| crystal | symmetry | case | theory | remark | result |
|---|---|---|---|---|---|
| CrHfCN | No. 51 | (2,2) superlattice | LDA | doubtful | MAE per atom (> 0 for easy axis) 0.000 meV/atom; uniaxial magnetocrystalline anisotropy constant K_u (positive for easy axis) -0.007 MJ/m³; orbital contribution to the magnetic moment of the most magnetic element -0.010 μ_B |
| CoPtNi | No. 187 | - | PBEsol | doubtful | MAE per atom (> 0 for easy axis) -1.703 meV/atom; uniaxial magnetocrystalline anisotropy constant K_u (positive for easy axis) -22.36 MJ/m³ |
| CrHfC2 | No. 141 | - | LDA | doubtful | MAE per atom (> 0 for easy axis) 0.002 meV/atom; uniaxial magnetocrystalline anisotropy constant K_u (positive for easy axis) 0.028 MJ/m³; orbital contribution to the magnetic moment of the most magnetic element 0.003 μ_B |
| Co2AgSn | No. 123 | - | PBEsol | doubtful | MAE per atom (> 0 for easy axis) -0.136 meV/atom |